How well do first-principles methods describe YMo6S8 (R-3)?

Lattice constant a
- calculated, DFT (LDA): 8.901 Å
- experiment: 9.08 Å (rhombohedral, hexagonal axes)

Lattice constant c
- calculated, DFT (LDA): 11.22 Å
- experiment: 11.25 Å (rhombohedral, hexagonal axes)

Band gap
- calculated, vdW-DF2: 0.00 eV
- calculated, DFT (LDA): 0.00 eV
- calculated, DFT (PBEsol): 0.00 eV
- calculated, LAK: 0.00 eV
- calculated, PW91: 0.00 eV
- experiment: 0 eV (a metal, no gap)